Calculated properties

crystal  symmetry  case  theory  mean distance to the nearest neighbour [Å]  mean distance from the Sb site to its 4 nearest neighbours [Å]
rhombohedral AlN5Sb4  R3m, #160  on the lattice of In4AlN5  DFT-r2SCAN  2.076  2.311